Simulation summary

| Crystal | Space group | System | Method | Remark | Result |
|---|---|---|---|---|---|
| In2PdRh | P4/mmm, tetragonal | initial space group P4/mmm, form 2 | HSE06 | - | formation energy from the elements -0.68 eV per atom |
| Nb3Se8Ti | P-3m1, trigonal | in the TiNb3S8 lattice | r2SCAN+D3(BJ) | - | calculated VBM–CBM gap 0.00 eV |
| BrCa2H3 | P-3m1, trigonal | +1.6% axial strain in the [0001] direction | LDA | - | strain energy per atom 0.737 meV atom⁻¹; axial stress under uniaxial loading (tensile positive) 1.410 GPa |
| Pb5S2Se2Te | Immm, orthorhombic | - | GAM | - | mean atomic volume 32.3 Å³/atom |
| Ba2C2I | C2/c | - | PBEsol | - | formation energy from the elements -0.63 eV per atom |
| Co10CuPd | P-6m2, hexagonal | - | optB88-vdW | - | net magnetic moment μ 1.31 μB per atom |
| Ga7NP6 | R3m, rhombohedral | - | r²SCAN | doubtful: the gap is so narrow that the bands may be crossed or inverted | calculated direct band gap 0.037 eV |
| GeSiTa4V6 | P-3m1, trigonal | (0001) biaxial strain, ε = +2% | SCAN | - | density of states within about 0.4 eV of the Fermi energy 1.066 states/eV per atom |